DFT results

[HSE06 on r2SCAN geometries] amorphous InGaZnO4 cooled from the melt at 3 K/ps, O atom (bonded to 2 Ga and 1 Zn at 1.83 to 1.88 Å), quenched sample no. 8, free of defects (remark: such values missed their lab check; a learned potential made the glass): quadrupole coupling C_Q of ¹⁷O = 5.78 MHz